Computed values

compound; space group; system; method; calculated band gap [eV]; lab value
CsAuS2; #127; lattice fixed to that of RbAuS2; HSEsol; 1.84; -
Mg2ZnO3; #129; -1.5% uniaxial deformation along [100]; HSE06; 4.07; -
Ba2Ag2S2Se; C2/m; +3% biaxial strain in the (001) plane, other dimensions held; DSH; 2.59; -
ThOHI; R-3m; -; HSE06+D3(BJ); 3.80; -
CaZn3Te4; #6; -; PBEsol; 0.97; -
In3N2; #166; -; vdW-DF3-opt1; 0.00; -
Y2VCu3; R-3m; on the lattice of Y2VIr3; PBEsol+DMFT; 0.00; -
delta′-NbN; P63/mmc; +0.75% uniaxial strain along [1-100]; HSE06; 0.00; unstrained NbN (phase not stated): band gap = 0 eV (a metal, no gap)
ZnAl5; #2; -; AM05; 0.00; -
Hg3Cd5S5Se3; #156; -; HSE06; 0.77; -
Cu2SnBr6; #148; at a pressure of 8 GPa; LDA+U; 1.04; -
Sr2Ca4TeSeS4; #5; -; DD-RSH-CAM+SOC; 3.39; -
InAlGa2As4; #38; -; HSE06; 1.14; -
LiZrRhSn; #216; biaxially strained by -1.5% in the (001) plane; GW (G₀W₀@HSE06); 1.78; -
Ga7Sb5As2; R3m; -; BLYP; 0.00; -
PbZrO3; #11; at a pressure of 4 GPa; HSE06; 3.85; -
Na2TiF6; #162; -; DSH; 11.49; -
In2AlP2Sb; P-3m1; -; r2SCAN; 0.00; -
NaLi3S2; #115; -; HSE06; 4.48; -
ZrRhBi; F-43m; -2% biaxial strain in the (001) plane; HSE06; 1.31; -
VNO; #14; -; PBEsol; 0.46; -
wulfenite (PbMoO4); I41/a; at 12 GPa; rMS-RPBEl; 2.05; -
VWAl; #63; -; r2SCAN; 0.00; -
Pb2GeSn; #156; biaxially strained by -1.6% in the (0001) plane; HSE06; 0.00; -